Simulation summary

Ti4Ag2LiCu (P4mm), 2 + 2 superlattice by MACE-MPA-0 (machine-learned potential) => heat of formation -0.05 eV/atom
Al2Pt2Co2NbTi (#47), superlattice period 2 + 2 by DFT-LDA => theoretical energy gap 0.00 eV
SnBiPtPd (#187), superlattice period 2 + 2 by DFT (PBE) => calculated density 11.80 g cm⁻³, average nearest-neighbor distance ⟨dNN⟩ 2.789 Å, a 4.262 Å, lattice parameter c 11.26 Å, average nearest-neighbor distance around Pd (CN = 8) 2.832 Å, average nearest-neighbor distance around Pt (CN = 8) 2.827 Å
ordered PtGe0.25Si0.75 (#6) by DFT-LDA => electronic density of states near the Fermi level (within about 0.4 eV) 0.250 states/eV per atom
ordered SnPbSSe0.5Te0.5 (#6), superlattice period 4 + 4 by DFT (PBE) (remark: doubtful: it includes the strain energy of another functional's geometry) => heat of formation -0.38 eV/atom
ordered MoSTe0.5Se0.5 (#160), superlattice period 2 + 2 by PBE+D3(BJ) => volume per atom 19.4 Å^3/atom
InSe, isolated sheet, 2L, parallel orientation, Se eclipsing Se by optB86b-vdW => interlayer binding energy of the bilayer 0.192 J/m2
BiLiS2 (#123) by MACE-MPA-0 (machine-learned potential) => volume per atom 22.0 Å^3/atom
rock salt NaCl by PET-MAD-S 1.6+D3(BJ) (machine-learned potential) => heat of formation -2.18 eV/atom [expt.: formation enthalpy = -411 kJ/mol, or -2.13 eV/atom (298 K, bomb calorimetry)]
PbI2, isolated sheet, 2L, parallel, top-layer I over bottom-layer Pb by r²SCAN+D3(BJ) => electron affinity (EA) 3.71 eV
Ga2Al2P3N (#8), superlattice period 2 + 2 by PET-OMAD-S (machine-learned potential) => volume per atom 18.2 Å^3/atom
Ti2NbVSi3Pd (#25), superlattice period 1 + 1 by PET-OMAD-S (machine-learned potential) (remark: doubtful: it relaxed to a cell whose proportions differ from the given one's by over 8%) => bulk modulus 164 GPa